DFT results

* Li2 Nb1 O8 Ti3 (R-3m, no. 166): DFT (PBE) formation energy per atom -2.74 eV/atom
* ScZnSi (P-6m2): PET-OMat-S (machine-learned potential) formation energy per atom -0.51 eV/atom
* CuAlTi2O6 (R3): DFT (PBE) formation energy per atom -2.54 eV/atom
* As1 Pb2 Pd3 (R-3m, no. 166): DFT (PBE) formation energy per atom -0.25 eV/atom
* Pb2HfSnO6 (P4/mmm): DFT-LDA formation energy per atom -2.28 eV/atom
* PbSnO2 (P4/nmm): rev-vdW-DF2 formation energy per atom -1.34 eV/atom
* AlB7N8 (Cm): r2SCAN+D3(BJ) formation energy per atom -1.26 eV/atom
* B1 Ga1 N1 P1 (P3m1, no. 156): SCAN formation energy per atom -0.51 eV/atom
* Bi1 Ga1 Ni3 (P-6m2, no. 187): MACE-MPA-0 (machine-learned potential) formation energy per atom 0.05 eV/atom
* Al4 As3 P1 (I-42m, no. 121): DFT (PBE) formation energy per atom -0.52 eV/atom
* CuPS2 (Pnma): MACE-MPA-0 (machine-learned potential) (remark: doubtful: it includes the strain energy of another functional's geometry) formation energy per atom -0.10 eV/atom
* GaBAsSb (R3m): DFT (PBEsol) (remark: doubtful: it includes the strain energy of another functional's geometry) formation energy per atom 0.08 eV/atom
* Mg1 Si8 Ta11 (P4/m, no. 83): PET-OMat-S (machine-learned potential) formation energy per atom -0.51 eV/atom
* HfW5N6 (P-31m): MACE-MPA-0 (machine-learned potential) formation energy per atom -0.39 eV/atom
* O8 Si1 Ti1 Zr2 (Cmmm, no. 65): r2SCAN meta-GGA (remark: doubtful: it includes the strain energy of another functional's geometry) formation energy per atom -3.26 eV/atom
* Mo1 O3 S6 W2 (Cmmm, no. 65): r2SCAN meta-GGA (remark: doubtful: it includes the strain energy of another functional's geometry) formation energy per atom -0.78 eV/atom
* Hf1 Si4 Ta3 (Pmm2, no. 25): DFT (PBE) formation energy per atom -0.29 eV/atom
* Ge1 I3 Tl1 (P2_1/m, no. 11): SCAN (remark: doubtful: it includes the strain energy of another functional's geometry) formation energy per atom -0.58 eV/atom
* Ni9 Pd1 Pt2 (P4/mmm, no. 123): DFT (PBE) formation energy per atom -0.04 eV/atom
* Co1 Ta2 (I4/mcm, no. 140): revTPSS (remark: doubtful: it includes the strain energy of another functional's geometry) formation energy per atom -0.24 eV/atom
* Ge1 Hf1 Si1 (F222, no. 22): DFT (PBE) (remark: doubtful: it includes the strain energy of another functional's geometry) formation energy per atom -0.44 eV/atom
* S1 Se7 Sn4 (C2, no. 5): DFT-LDA (remark: doubtful: it relaxed to a cell whose proportions differ from the given one's by over 8%) formation energy per atom -0.24 eV/atom
* Co5 Ge6 Ir1 Zr1 (Cmm2, no. 35): SCAN (remark: doubtful: it includes the strain energy of another functional's geometry) formation energy per atom -0.33 eV/atom
* Fe3 Sn2 (R-3m, no. 166): DFT (PBEsol) formation energy per atom -0.05 eV/atom
* Al1 In2 P1 Sb2 (Imm2, no. 44): TPSS (remark: doubtful: it includes the strain energy of another functional's geometry) formation energy per atom -0.12 eV/atom
* PdS2 (P63/mmc): optB88-vdW (remark: doubtful: it includes the strain energy of another functional's geometry) formation energy per atom -0.04 eV/atom [lab value: PdS2 (Pbca): formation enthalpy -81.2 kJ/mol (298 K)]
* Al4 S1 Se1 Te2 (P3, no. 143): r2SCAN+D3(BJ) (remark: doubtful: it includes the strain energy of another functional's geometry) formation energy per atom -0.62 eV/atom
* La5 O9 Sc1 (P3m1, no. 156): DFT (PBEsol) formation energy per atom -3.47 eV/atom
* O8 Ti3 Zr1 (Immm, no. 71): LAK (remark: doubtful: it includes the strain energy of another functional's geometry) formation energy per atom -3.47 eV/atom
* C5 Nb4 Ta1 (C2/m, no. 12): DFT (PBEsol) formation energy per atom -0.65 eV/atom
* Mo1 N1 Ta1 (P4/nmm, no. 129): DFT (PBEsol) formation energy per atom -0.91 eV/atom
* Al2 B4 N5 P1 (P3m1, no. 156): PBEsol+D3 (remark: doubtful: it includes the strain energy of another functional's geometry) formation energy per atom -0.24 eV/atom